Computed values

r²SCAN+rVV10 shifted to the HSE06 gap run on C16H13N3O4S2 (P-1) finished: photon energy hν at the 1 per micron onset of direct absorption = 3.70 eV, calculated absorption onset energy minus bandgap = 0.02 eV, photon energy hν at the 10 per micron onset of direct absorption = 3.96 eV, direct-transition absorption coefficient α(589 nm) = 0.00 per μm, ideal solar cell efficiency for a 0.5 μm thick absorber with direct absorption only = 0.5 %
r²SCAN run on CaLaCu₂Si₂ (P3̄m1, trigonal) finished: electric field gradient Vzz at Si = -0.65 ×10²¹ V/m², asymmetry parameter of the electric field gradient at Si = 0.00